Within DFT (r2SCAN), Mo$_6$ZnGa$_3$N$_2$ in R32, rhombohedral is found to have a volume of 13.1 Å³ per atom.

Ba$_8$Ca$_3$HgSe$_4$O$_{24}$ (311) in Pm$\bar{3}$m, cubic was studied in DFT (r2SCAN), where its surface energy equals 1.03 J/m².

Within DFT (r2SCAN), CsGdF$_4$ in Pmma, orthorhombic is found to have a ρ$_{calc}$ of 5.15 g cm⁻³, an energy above the convex hull of competing phases of 33 meV per atom and an energy of cohesion of 5.27 eV atom⁻¹.

2-MnP$_4$ was studied in hybrid DFT (HSE06), where its theoretical energy gap equals 1.54 eV. Measurements on MnP4 (monoclinic 8-layer (8L), C2/c) find a band gap of 0.28 eV (single crystal, thermal gap, twice the resistivity activation energy, resistivity vs temperature).

Within r²SCAN+rVV10, scheelite-type AgReO$_4$ (101) is found to have a surface energy of 0.44 J/m².

LaYTi$_2$S$_6$ in P2$_1$/m, monoclinic (nonmagnetic calculation) was studied in DFT (r2SCAN), where its formation energy equals -1.96 eV atom⁻¹.

Within r²SCAN+rVV10, CsLa$_7$Al$_4$Si$_4$As$_2$Te$_2$ in R$\bar{3}$m, rhombohedral is found to have a volume of 27.5 Å³ per atom.

W$_2$OsGa in P4/nmm, tetragonal was studied in DFT (r2SCAN), where its magnetic moment equals 0.00 μB per atom.

Y$_2$Te$_2$Se in R$\bar{3}$m, rhombohedral was studied in HSE06+D3, where its formation energy equals -1.75 eV atom⁻¹.

Within r²SCAN+rVV10, Be$_8$BPO$_6$N$_4$ in P2$_1$, monoclinic is found to have a shear modulus μ of 193 GPa and a Young's modulus of 459 GPa.

Within hybrid DFT (HSE06), LiOH·H$_2$O in Ima2, orthorhombic is found to have a theoretical energy gap of 6.85 eV.

ScTiSb in P4/nmm, tetragonal was studied in DFT (r2SCAN), where its bulk modulus equals 95 GPa.

TiWReAu in P4/nmm, tetragonal was studied in DFT (r2SCAN), where its bulk modulus equals 243 GPa.

Ba$_4$Pb$_3$TiO$_{12}$ in Im$\bar{3}$m, cubic was studied in hybrid DFT (HSE06), where its volume equals 14.8 Å³ per atom.

Hf3TiWC5 in Cm was studied in DFT (r2SCAN), where its volume equals 11.5 Å³ per atom.

Within DFT (r2SCAN), Rh3Sn2Bi in P6/mmm is found to have a formation energy of -0.34 eV atom⁻¹.

Within DFT (r2SCAN), LaPdNH$_2$ in P4/mmm, tetragonal is found to have a formation energy of -0.68 eV atom⁻¹.

Within DFT (r2SCAN), full-Heusler Fe$_2$MnSi is found to have a bulk modulus of 223 GPa.

Hg3(BF4)2F4 in P-1 was studied in HSE06+D3, where its magnetic moment equals 0.00 μB per atom.

Ti$_8$W$_{17}$Al$_7$ in Fm$\bar{3}$m, cubic was studied in DFT (r2SCAN), where its shear modulus μ equals 77 GPa and its Young's modulus equals 207 GPa.

Ti$_2$Os$_4$SnSi (112) in P4/mmm, tetragonal was studied in DFT (r2SCAN), where its surface energy equals 2.40 J/m².

ZrNi$_4$As$_2$ in P4$_2$/mnm, tetragonal was studied in DFT (LDA), where its bulk modulus equals 209 GPa.

Within r²SCAN+D3, Rh2Pt3Bi2Sb4 in P-3m1 is found to have a volume of 21.6 Å³ per atom.

Mg$_2$SnGeP$_4$ (100) in I$\bar{4}$, tetragonal was studied in DFT (r2SCAN) (remark: on (100), next to Mg and Sn), where its r2SCAN activation energy for dissociation of adsorbed H$_2$ equals 0.77 eV, its activation barrier E$_a$ for dissociative adsorption of H$_2$(g) calculated with the r2SCAN functional equals 0.67 eV and its TS energy for H$_2$ bond scission calculated with the r2SCAN meta-GGA equals 0.67 eV.